Simulation summary

Within r2SCAN meta-GGA, La3Be2P4N11 (space group P4bm) is found to have a bulk modulus of 135 GPa.
Within r2SCAN meta-GGA, gallium arsenate (space group #14) is found to have a bulk modulus of 222 GPa.
CoNi$_{2}$Ga$_{2}$Ge (space group #19) was studied in r2SCAN meta-GGA, where its bulk modulus equals 157 GPa.
LiMgTa$_{2}$HO$_{4}$ (space group #188) was studied in r2SCAN meta-GGA, where its bulk modulus equals 146 GPa.